tetragonal barium tungstate, neutral vacancy on the W sublattice, 24-atom simulation cell, with respect to the elemental phases | r2SCAN (remark: doubtful) | defect formation enthalpy ΔHf 17.76 eV
SnGe3O8 (P2/m), neutral O vacancy (site 3 of 4), 48-atom cell, from the pure elements | HSE06 (remark: doubtful: it includes the strain energy of another functional's geometry) | defect formation enthalpy ΔHf 5.08 eV
CaSn2Te3, (001) thin film, film thickness ~13 Å, {110}-oriented with respect to the parent cubic axes, S in place of the outermost Te | PBEsol | electron affinity χ 4.29 eV
orthorhombic Ba2Pt5Ga4 (Fmmm, no. 69), Si dopant on a Ga site, 1 of 12 replaced | HSEsol | D(E) averaged from about 0.4 eV below to about 0.4 eV above EF 0.296 states/eV per atom
D019 Co3Pt (P63/mmc), (0001) surface, 8.2 Å film | LDA (remark: doubtful) | D(E) averaged from about 0.2 eV below to about 0.2 eV above EF 1.002 states/eV per atom | spin polarisation of the electronic states near the Fermi level -64.30 %
tetragonal Ti3Ru2 (P4/mmm, no. 123) | PBEsol (remark: without LO-TO splitting) | top zone-centre optical mode 366 cm^-1
(11-20)-oriented rhombohedral InBP2 surface (R3m, no. 160), 3.6-Å-thick slab | r2SCAN | surface energy γ 0.15 J/m^2
monoclinic ordered Cd0.5Zn0.5Se0.75Te0.25 (Pm, no. 6), neutral Te on the Zn site (site 2 of 4), 32-atom simulation cell, with respect to the elemental phases | r2SCAN | defect formation enthalpy ΔHf 3.28 eV
rhombohedral MgSc2GeO6 (R3, no. 146), Sb dopant on a Ge site, with 25% antimony | GAM | calculated width of the largest electronic gap close to EF 2.742 eV | calculated electronic gap between occupied and empty levels 0.277 eV
monoclinic Hf3Nb4C2N5 (Cm, no. 8), neutral vacancy on the Hf sublattice (site 2 of 3), cell size N_atoms = 42 | rev-vdW-DF2 | D(E) averaged from about 0.4 eV below to about 0.4 eV above EF 0.311 states/eV per atom
monoclinic Y4GeBi2Te (P2/m, no. 10), neutral vacancy on the Bi sublattice (site 1 of 2), 32-atom simulation cell, with respect to the elemental phases | PET-OMAD-S (machine-learned potential) | defect formation enthalpy ΔHf 2.73 eV
(110)-oriented tetragonal AuCu2 surface (I4/mmm, no. 139), 10.8-Å-thick slab | LDA (remark: doubtful: it includes the strain energy of another functional's geometry) | surface energy γ 1.48 J/m^2
orthorhombic TaNb2Mo3 (Pmma, no. 51) | SevenNet-0 (machine-learned potential) | lowest q = 0 optical phonon frequency ν_opt (minus sign if imaginary) 66.27 cm^-1
(010)-oriented monoclinic ordered In0.5Ga0.5P surface (Cm, no. 8), 8.0-Å-thick slab | HSE06 | nearest-neighbor distance averaged over all atoms 2.393 Å | film thickness t from the outermost nuclear positions 6.614 Å | minimum interatomic distance 2.326 Å
hexagonal Mg2NiTe3 (P6_322, no. 182) | PBEsol+DMFT (remark: not the ground state) | largest screened d-shell local moment in the paramagnetic phase 0.373 μ_B | maximum equal-time d-shell moment 1.029 μ_B | ratio of the quasiparticle effective mass to the band mass 1.728
rhombohedral TaIr8Al27 (R3m, no. 160), long dopant–dopant distance | BLYP | D(E) averaged from about 0.4 eV below to about 0.4 eV above EF 0.181 states/eV per atom
tetragonal Ni4Cu5 (I4/mmm, no. 139) | MEAM (force field) | cell volume per atom 11.4 Å³ per atom
trigonal BaBePH (P3m1, no. 156) | r2SCAN | C44 53.42 GPa | Poisson's ratio νH in the Hill approximation 0.204 | longitudinal acoustic velocity (polycrystalline average) 5.364 km s⁻¹ | transverse sound velocity vt of the polycrystalline aggregate 3.272 km s⁻¹ | Debye temperature from elastic constants 415.2 K
(100)-oriented tetragonal ScPd7Ga2 surface (I4/mmm, no. 139), 6.0-Å-thick slab | vdW-DF | calculated electronic band gap 0.00 eV
Th3P4-type Th3Sb4, Te dopant on a Sb site, 1 of 16 replaced | HSE06 | calculated width of the largest electronic gap close to EF 0.209 eV | calculated electronic gap between occupied and empty levels 0.000 eV
LaPd6Bi (P4/mmm) | HSE06 | D(E) averaged from about 0.4 eV below to about 0.4 eV above EF 0.289 states/eV per atom
(110)-oriented tetragonal CaBi surface (P4/mmm, no. 123), 10.5-Å-thick slab | PET-MAD-S 1.6 (machine-learned potential) | surface energy γ 0.46 J/m^2
TiNb3CN3 (Pm-3m) | r2SCAN | cell parameter a 4.393 Å
(110)-oriented cubic PdAgZn2 surface (Fm-3m, no. 225), 4.3-Å-thick slab | r2SCAN | nearest-neighbor distance averaged over all atoms 2.619 Å | film thickness t from the outermost nuclear positions 2.476 Å | minimum interatomic distance 2.561 Å
orthorhombic CaMgNi2In4 (Amm2, no. 38) | r²SCAN+rVV10 | D(E) averaged from about 0.4 eV below to about 0.4 eV above EF 0.406 states/eV per atom
rhombohedral RbNaTlBi (R3m, no. 160) | PBEsol (remark: without LO-TO splitting) | top zone-centre optical mode 191 cm^-1
rhombohedral thallium(I) oxide (R-3m, no. 166), two-dimensional (2D) nanosheet, 1-layer-thick film | r²SCAN+rVV10 | VBM depth below vacuum 5.04 eV
Ge3N4 (P31c), Ta substituting for Ge (site 2 of 2), 1 in 12 | MACE-MPA-0 (machine-learned potential) | substitution energy -0.92 eV
(11-20)-oriented rhombohedral MgTiN2 surface (R-3m, no. 166), 7.5-Å-thick slab | HISS | calculated electronic band gap 2.12 eV
rhombohedral PdAuBi6 (R-3, no. 148), neutral vacancy on the Au sublattice, cell size N_atoms = 32 | PBEsol | D(E) averaged from about 0.4 eV below to about 0.4 eV above EF 0.505 states/eV per atom
tetragonal ordered Hf2Ge0.5Si0.5 (P4/mcc, no. 124), Ti dopant on a Hf site, 1 of 16 replaced | PET-OMat-S (machine-learned potential) | substitution energy 0.24 eV
orthorhombic silicon monotelluride (Cmc2_1, no. 36), two-dimensional (2D) nanosheet, 1-layer-thick film | optPBE-vdW | cleavage energy 0.31 J/m^2